triclinic ZnCu₂Si₄CO₁₂F₂ (#2) was studied in r2SCAN+U+rVV10, where its shear modulus equals 28.5 GPa and its Young's modulus equals 72.5 GPa.